## aluminium chloride in C2/m, #12, sheet, 1 monolayer
r2SCAN+D3(BJ) results
effective mass of electrons: 1.29 m₀